Computed values

## orthorhombic Ni1 Sn2(010) (space group Pnma), 8.0 Å thick
HSE06 results
work function: 4.44 eV

## monoclinic Pb2 Se1 Te1(110) (space group P2/m), 7.7 Å thick
PET-OMAD-S (machine-learned potential) results
surface energy: 0.42 J/m2